When Ba6AsSe2Cl3 in C2/m is calculated with r2SCAN+rVV10, the number of 5p electrons per barium atom in filled states is 5.9, the centroid of the occupied Ba 5p PDOS (E_F = 0) is -14.79 eV, the number of 4s electrons per arsenic atom in filled states is 1.8, the centroid of the occupied As 4s PDOS (E_F = 0) is -10.12 eV, the number of 4p electrons per arsenic atom in filled states is 5.0 and the centroid of the occupied As 4p PDOS (E_F = 0) is -2.25 eV. When Rb2NbI4Cl2 in C2/m is calculated with r2SCAN+rVV10, the number of 4p electrons per rubidium atom in filled states is 6.0, the Rb 4p-band center vs. VBM (occupied states) is -10.83 eV, the number of 4d electrons per niobium atom in filled states is 3.7, the number of 5p electrons per iodine atom in filled states is 5.4, the I 5p-band center vs. VBM (occupied states) is -2.10 eV and the number of 3p electrons per chlorine atom in filled states is 5.4. We ran DFT-r2SCAN on Yb3Cu4Ge4 in Immm and found that its number of 4s electrons per germanium atom in filled states is 1.3, its centroid of the occupied Ge 4s PDOS (E_F = 0) is -8.71 eV, its number of 4p electrons per germanium atom in filled states is 3.1 and its centroid of the occupied Ge 4p PDOS (E_F = 0) is -2.70 eV. When Eu6TeO12 in R-3 is calculated with DFT-r2SCAN, the number of 5p electrons per tellurium atom in filled states is 1.3, the Te 5p-band center vs. VBM (occupied states) is -5.93 eV, the number of 2p electrons per oxygen atom in filled states is 4.8 and the O 2p-band center vs. VBM (occupied states) is -2.67 eV. We ran DFT-r2SCAN on Ti6Sn2O in I4/mmm and found that its number of 3d electrons per titanium atom in filled states is 2.9, its centroid of the occupied Ti 3d PDOS (E_F = 0) is -1.52 eV, its number of 5s electrons per tin atom in filled states is 1.4, its centroid of the occupied Sn 5s PDOS (E_F = 0) is -8.57 eV, its number of 5p electrons per tin atom in filled states is 3.3 and its centroid of the occupied Sn 5p PDOS (E_F = 0) is -3.34 eV. When TlNpO2(CO3) in P6_3/mmc is calculated with r2SCAN+U, the number of 5f electrons per neptunium atom in filled states is 3.9, the Np 5f-band center vs. VBM (occupied states) is -1.21 eV, the number of 2p electrons per carbon atom in filled states is 1.4, the C 2p-band center vs. VBM (occupied states) is -7.40 eV, the number of 2p electrons per oxygen atom in filled states is 4.5 and the O 2p-band center vs. VBM (occupied states) is -3.97 eV. We ran r2SCAN+rVV10 on SmAsTe in Pnma and found that its number of 5d electrons per samarium atom in filled states is 2.1, its number of 4s electrons per arsenic atom in filled states is 1.7, its As 4s-band center vs. VBM (occupied states) is -10.70 eV, its number of 4p electrons per arsenic atom in filled states is 3.4, its As 4p-band center vs. VBM (occupied states) is -2.97 eV and its number of 5s electrons per tellurium atom in filled states is 1.7. We ran r2SCAN+U on Bi2CuF11 in P-1 and found that its number of 6s electrons per bismuth atom in filled states is 1.2, its Bi 6s-band center vs. VBM (occupied states) is -8.69 eV, its number of 6p electrons per bismuth atom in filled states is 0.8, its Bi 6p-band center vs. VBM (occupied states) is -4.96 eV, its number of 3d electrons per copper atom in filled states is 9.0 and its Cu 3d-band center vs. VBM (occupied states) is -3.27 eV. We ran DFT-r2SCAN on Y2Ni3Rh in R-3m and found that its number of 4d electrons per yttrium atom in filled states is 2.2, its centroid of the occupied Y 4d PDOS (E_F = 0) is -2.55 eV, its number of 3d electrons per nickel atom in filled states is 8.8, its centroid of the occupied Ni 3d PDOS (E_F = 0) is -1.78 eV, its number of 4d electrons per rhodium atom in filled states is 8.4 and its centroid of the occupied Rh 4d PDOS (E_F = 0) is -2.72 eV. We ran DFT-r2SCAN on elpasolite-type K2NaGaF6 in Fm-3m and found that its number of 3p electrons per potassium atom in filled states is 6.0, its K 3p-band center vs. VBM (occupied states) is -9.39 eV, its number of 4s electrons per gallium atom in filled states is 0.4, its Ga 4s-band center vs. VBM (occupied states) is -4.42 eV, its number of 4p electrons per gallium atom in filled states is 0.6 and its Ga 4p-band center vs. VBM (occupied states) is -2.53 eV. We ran r2SCAN+U on MgMnSbO6 in P-31c and found that its number of 2p electrons per oxygen atom in filled states is 5.0 and its centroid of the occupied O 2p PDOS (E_F = 0) is -2.72 eV. When C3H9F6N3O2V2 in P2221 is calculated with r2SCAN+U+rVV10, the number of 3d electrons per vanadium atom in filled states is 2.9, the V 3d-band center vs. VBM (occupied states) is -3.21 eV, the number of 2p electrons per carbon atom in filled states is 2.7, the C 2p-band center vs. VBM (occupied states) is -5.53 eV, the number of 2p electrons per oxygen atom in filled states is 4.6 and the O 2p-band center vs. VBM (occupied states) is -3.01 eV.